{"formula": "CpCo(CO)2-exposed amorphous Al2O3 (7.2 OH·nm⁻²) carrying O-Co(CO)2* from reaction with O-H*, with CpH released", "case": "reaction Co(CO)2* + H2 → Co(CO)(H2)* + CO (with the co-reactant's H-H bond parted), 1.11 nm² cell", "xc": "ωB97M-V//r2SCAN+rVV10", "remark": "not checked against measurements; one patch of a glass that a learned potential made; the slab has a lower form", "reaction energy including product desorption, relative to the separated reactants [eV]": 1.03}
{"formula": "amorphous Si3N4 surface with 4.3 NH2 nm⁻² and 4.3 NH nm⁻²", "case": "reaction N-H* + Hf(NMe2)4 → N-Hf(NMe2)3* + HNMe2 (Hf(NMe2)4 = tetrakis(dimethylamido)hafnium) at a full inhibitor layer of benzoic acid (bound by PhCOOH + NH2* → C7H5O2* + NH3; 4.3 per nm²), less one molecule per cell,, 1.16 nm² cell", "xc": "optB88-vdW//r2SCAN+rVV10", "remark": "not checked against measurements; a higher saddle may lie on the way; its edge-sharing tetrahedra may be unusually reactive; one patch of a glass that a learned potential made; the slab has a lower form", "ΔETS (vs. separated reactants) [eV]": 2.92, "surface reaction barrier starting from the adsorbed state [eV]": 3.93, "change in transition-state energy on inhibition, inhibited minus uninhibited, most favourable site on each surface [eV]": 3.86}